Computed values

Crystal & Space group & Case & Functional & Remark & net spin moment [μB per atom] \\
\hline
Ti6Co5Pd & Immm, no. 71 & - & r²SCAN & - & 0.4 \\
Hf4VSSe9 & P3m1, no. 156 & on the lattice of Hf4ZrSSe9 & HSE06+D3(BJ) & - & 0.1 \\
CrAu2Ni & I-4m2, no. 119 & -3.6% uniaxial strain along [110] & OFR2 & - & 0.0 \\
La2FeAlO6 & C2/m, no. 12 & +3% biaxial strain in the (001) plane & PBEsol & - & 0.5 \\
manganese tetraboride & Pnnm, no. 58 & +1.5% uniaxial strain along [001] & r²SCAN & - & 0.1 \\
gadolinium copper oxide & I4/mmm, no. 139 & - & r²SCAN & - & 2.0 \\
Ti2W3O12 & Pbcn & on the lattice of In2W3O12 & r²SCAN & - & 0.1 \\
sodium iron trifluoride & Cmcm, no. 63 & -2% uniaxial strain along [010] & LDA & - & 0.8 \\
NbVSSe3 & P3m1 & - & rev-vdW-DF2 & - & 0.1 \\
neptunium monoselenide & Fm-3m, no. 225 & - & PBEsol & - & 2.0 \\
Mn7In2O6 & C2/m, no. 12 & - & r²SCAN & - & 2.1 \\
iron diboride & P6/mmm, no. 191 & on the lattice of AlB2 & PBEsol+SOC & - & 0.9 \\
ordered PuSe0.25S0.75 & Pm-3m, no. 221 & +2.4% biaxial strain in the (001) plane, other dimensions held & SCAN+rVV10 & - & 2.9 \\
Pd6MnNiS8 & P2/m, no. 10 & - & BEEF-vdW & - & 0.2 \\
La2CoPt3Ge4 & P-4m2, no. 115 & spins ferromagnetic & PBEsol & - & 0.1 \\
MnCu2B4 & Immm, no. 71 & - & LDA & - & 0.2 \\
Ni2VPO7 & Cm, no. 8 & spins 120° spiral & PBEsol & - & 0.0 \\
Rh3Ni7 & C2/m, no. 12 & - & r²SCAN & - & 0.8 \\
ordered SrMn2Sn0.5Si1.5 & Amm2, no. 38 & - & HSEsol & - & 1.5 \\
Sc4CoCu3 & P4/mmm, no. 123 & - & PBEsol & doubtful & 0.0 \\
KNiGaF6 & P312, no. 149 & spins 120° spiral & LDA & - & 0.0 \\
TlCoF6 & R-3, no. 148 & - & PBEsol+U & - & 0.5 \\
Ru3Co5 & Cmmm, no. 65 & - & r²SCAN & - & 1.5 \\
Co3Ni3Pt2 & R3m, no. 160 & - & BEEF-vdW & - & 1.0 \\